Simulation summary

SCAN gives PbHfS3 [Pm-3m] (on the lattice of PbVS3) a computed band gap of 0.6 eV. HSE06@PBE predicts that ordered Ge₁.₅Si₁.₅N₄ [R3, No. 146] (on the lattice of Zr3Si3N8) has a computed band gap of 1.7 eV. HSE06@PBE gives a two-dimensional crystal of SnSe (tin selenide) (-1% biaxial strain in its plane) a computed band gap of 1.1 eV. rev-vdW-DF2 gives 1T-platinum diselenide (-3% biaxial strain in the (0001) plane) a computed band gap of 0.0 eV. When PtSe2 (1T, P-3m1) is measured, the band gap is 0.62 eV (film, bilayer, scanning tunneling spectroscopy).